Computed values

According to r²SCAN+rVV10, 4-layer GaS with AbbA BccB CbbC AccA stacking (sites lettered from the bottom, anions in capitals) (remark: not checked against measurements) has a projected weight of the lowest-energy conduction band state on layer 1 from the bottom of 9 %, a projected weight of the lowest-energy conduction band state on layer 2 from the bottom of 41 %, a projected weight of the lowest-energy conduction band state on layer 3 from the bottom of 41 % and a projected weight of the lowest-energy conduction band state on layer 4 from the bottom of 9 %. According to r²SCAN+rVV10, 4-layer GaSe with AbbA CaaC AccA CbbC stacking (sites lettered from the bottom, anions in capitals) (remark: not checked against measurements) has a projected weight of the lowest-energy conduction band state on layer 1 from the bottom of 19 %, a projected weight of the lowest-energy conduction band state on layer 2 from the bottom of 31 %, a projected weight of the lowest-energy conduction band state on layer 3 from the bottom of 31 % and a projected weight of the lowest-energy conduction band state on layer 4 from the bottom of 19 %.